Task: estimate the DFT-PBEsol result for the surface step with line direction [1-10] on the (110) plane of cubic Ir (space group Fm-3m) (9-fold coordinated Ir atom (neighbors within 3.25 Å) on the stepped (3 3 -1) surface with 5.8 Å wide terraces and unreconstructed single-layer steps).
Answer: outward displacement from the bulk site (normal to the vicinal surface) -0.07 Å, mean change in its bond lengths from the bulk -1.6 % and centre of its occupied d states (relative to the Fermi level) -3.38 eV